HgZn<sub>5</sub>S<sub>6</sub> (P3m1) | r²SCAN | average electron effective mass 0.20 mₑ
Hf<sub>2</sub>ZnMgO<sub>6</sub> (R3), biaxially strained by -2.4% in the (0001) plane, cell otherwise fixed | r²SCAN (remark: doubtful) | reciprocal of the direction-averaged inverse hole effective mass 2.521 mₑ | strain energy 21.17 meV/atom
Sb<sub>2</sub>SeTe<sub>2</sub>, two-dimensional (2D) nanosheet, ε<sub>biax</sub> = -0.5% in plane | GGA-PBE (remark: doubtful) | IP 5.5 eV
sulfur (P3<sub>2</sub>21), +3% strain along [1-100], no Poisson relaxation | PBE+D3(BJ) | wavenumber of the lowest-lying optical phonon at the Brillouin zone centre (negative if imaginary) 124.9 1/cm